Calculated properties

Co$_6$In$_2$Mn$_3$Sb (space group #164) | PBEsol (remark: doubtful) | electronic DOS in a window of about ±0.4 eV centered on the Fermi energy 0.590 states/eV per atom